{"compound": "HfS2 in space group P-3m1 doped to 6.2×10²⁰ cm⁻³ with As on the S sublattice (2.08% of sites)", "system": "layered bulk crystal, periodic neutral dopants, pristine r2SCAN+rVV10 cell, no SOC", "method": "TASK on r2SCAN+rVV10 geometries", "remark": "not checked against measurements", "spin-down (minority) shift on doping of the lowest branch of the split conduction band edge [eV]": -0.005, "spectral weight of the lowest level of the split conduction band edge (minority spin) [%]": 88, "change in energy with doping of the next-to-lowest level split from the bottom of the conduction band, for minority spin [eV]": 0.191, "2nd-lowest Ec sublevel spectral weight (minority spin) [%]": 8}
{"compound": "heavily doped AlAs (F-43m) with 3.12% substitution of As by Te ([Te] = 6.8×10²⁰ cm⁻³)", "system": "periodic charge-neutral doping, pristine r2SCAN lattice constants, SOC not included", "method": "LAK on r2SCAN geometries", "remark": "not checked against measurements", "doping-induced energy shift of the bottom level of the split CB edge manifold [eV]": -0.146, "unfolded spectral weight of the lowest component of the split conduction band minimum [%]": 33, "ΔEC on doping, 2nd-lowest sublevel of the split edge [eV]": 0.000, "fraction of conduction-band-edge spectral weight in the second lowest of the split levels [%]": 67}